{"formula": "Ge", "case": "substitutional manganese (MnGe), charge-neutral, N↑ − N↓ = 3", "xc": "HSE", "remark": "from a small supercell, whose images affect the defect strongly", "Mn self-force constant along the softest principal axis [eV/Å²]": 7.2, "middle eigenvalue of the on-site force-constant matrix of Mn [eV/Å²]": 7.2, "on-site force constant of Mn along the stiffest direction [eV/Å²]": 9.8}